| formula | symmetry | case | functional | result |
|---|---|---|---|---|
| Cu2 Ga2 Mg1 Sr1(11-20) | P-3m1, trigonal | 6.4 Å thick layer | r2SCAN meta-GGA | vacuum work function 3.82 eV |
| Ta7Mo | Pmmm | Nb substituting for Ta (site 4 of 5), 1 in 28 | HISS | density of states N(E) averaged over approximately EF ± 0.4 eV 0.873 states/eV per atom |
| F6 Pd1 Zn1(11-20) | R-3, rhombohedral | 5.0 Å thick layer | r2SCAN meta-GGA | surface energy σ 0.85 J m-2 |
| TlSe-type In0.5Ga0.5Te | - | substitutional sodium impurity at the indium site (NaIn), 1 out of 8 | r²SCANh | computed largest Eg near the Fermi energy 0.781 eV; computed electronic gap between occupied and empty levels 0.781 eV |